First-principles data

(10-10) surface of GaN, capped with one OH per top-layer Ga and one H per top-layer N, in which 4.1 OH per nm² have been replaced by Br, 0.99 nm² slab cell | r2SCAN+rVV10 | initial-state mean Bader charge of the surface gallium atoms that go on to bond 1 added Br 1.75 e | q_Ga from Bader analysis, averaged over surface Ga with 1 bonded added Br, after modification 1.61 e | initial mean bond distance to back-bonded N neighbours, intact bonds, for surface Ga that takes up 1 added Br 1.946 Å | mean d(Ga–N) of intact back bonds, post-modification, surface Ga with 1 added Br 1.946 Å